DFT (r2SCAN) gives a (11-20) surface slab of Li2TlAsI6 (with a thickness of about 11 Å, orientation given in the ordered crystal's own axes) an EA of 4.4 eV.
DFT (LDA) gives the (11-20) surface of SrMg2As2 (P-3m1) (8.8 Å film) an EA of 3.4 eV.
hybrid DFT (HSE06) gives a Li3YAs2(11-20) slab (P-3m1) (12.6-Å-thick slab) an EA of 3.0 eV.
HISS+SOC predicts that an AuAsO3(100) slab (C2/m) (9.7-Å-thick slab) has an EA of 5.1 eV.
r2SCAN+D3(BJ)-ATM predicts that the (11-20) surface of KLuO2 (R-3m) (8.4 Å film) has an EA of 1.1 eV.
HSE12s gives a MgCuP(11-20) slab (P63mc) (9.9-Å-thick slab) (remark: doubtful: the cells may differ in a second way, such as a distortion that only some of them made, so their differences needn't come from the stated change) an EA of 3.0 eV.
DFT-PBEsol gives a ScTaCo2Bi2(100) slab (Pmn21) (4.3-Å-thick slab) an EA of 3.9 eV.
DFT-PBEsol predicts that a (100) surface slab of BaZrN2 (around 10 Å in thickness) has an EA of 1.4 eV.
PBEsol+D3(BJ) gives an ordered ZnS0.25Se0.75(11-20) slab (P3m1) (3.9-Å-thick slab) an EA of 3.0 eV.
HSE12s predicts that an isolated sheet of ordered InTe0.5Se0.5 (remark: doubtful) has an EA of 4.3 eV.
DFT-PBEsol gives the (010) surface of Ba2GeO2Te2 (P21/m) (12.8 Å film) an EA of 3.7 eV.
DFT (r2SCAN) gives a trigonal potassium hexahydridosilicate(11-20) slab (5.3-Å-thick slab) an EA of 1.7 eV.
MS1 predicts that a FrPbBi(100) slab (Imm2) (10.3-Å-thick slab) has an EA of 2.6 eV.
DFT (LDA) predicts that a Pb2SnS3(010) slab (Pmmn) (18.6-Å-thick slab) has an EA of 3.6 eV.
SCAN+rVV10 gives a Fr4RbBr5(100) slab (Immm) (10.2-Å-thick slab) an EA of 1.5 eV.
DFT (r2SCAN) predicts that a silver gallium ditelluride(010) slab (P21/c) (8.2-Å-thick slab) has an EA of 3.9 eV.
hybrid DFT (HSE06) predicts that an isolated sheet of CaTlSCl (R3m) (1-layer slab) (remark: doubtful) has an EA of 4.0 eV.
DFT (LDA) predicts that a (100) surface slab of Sr2NiO3Cl (thickness of about 8 Å, with substitution of the outermost Ni by V) has an EA of 3.2 eV.
MVS predicts that an isolated sheet of ordered PtS0.5Se1.5 (remark: doubtful) has an EA of 4.7 eV.
DFT (LDA) gives a NaAsS2(100) slab (C2/c) (13.2-Å-thick slab) an EA of 3.9 eV.
hybrid DFT (HSE06) predicts that the (11-20) surface of CaSnTeO6 (P312) (10.6 Å film) has an EA of 4.7 eV.
DFT (r2SCAN) gives a SrRu2O6(10-11) slab (P63/mcm) (4.1-Å-thick slab) an EA of 5.4 eV.
DFT-PBEsol predicts that the (001) surface of Na2AgCl3 (Immm) (11.7 Å film) has an EA of 2.4 eV.
PBEsol+U gives a dicesium cerium hexachloride(0001) slab (P-3m1) (18.0-Å-thick slab) an EA of 4.6 eV.
HISS gives a GaAl4As2Sb3(100) slab (I-4m2) (6.3-Å-thick slab) an EA of 4.8 eV.
DFT (LDA) predicts that an Al2GaB3N6(10-10) slab (P31m) (4.3-Å-thick slab) has an EA of 3.4 eV.
DFT (LDA) predicts that a RbLi2BiCl6(11-20) slab (R-3) (9.9-Å-thick slab) (remark: doubtful: the cell's symmetry or starting geometry may have kept it from a lower structure) has an EA of 4.0 eV.
hybrid DFT (HSE06) gives an Al2B3P4As(11-20) slab (R3m) (6.9-Å-thick slab) an EA of 4.4 eV.
hybrid DFT (HSE06) gives a BiGaTeO6(11-20) slab (P312) (5.2-Å-thick slab) an EA of 4.3 eV.
HISS+SOC gives a K5AuP2(11-20) slab (R-3m) (5.6-Å-thick slab) an EA of 1.4 eV.
DFT (r2SCAN) predicts that an IrBiSe(100) slab (P21/c) (12.7-Å-thick slab) has an EA of 4.4 eV.
MGGAC gives a calcium tungsten oxide(010) slab (P2/c) (5.8-Å-thick slab) an EA of 3.0 eV.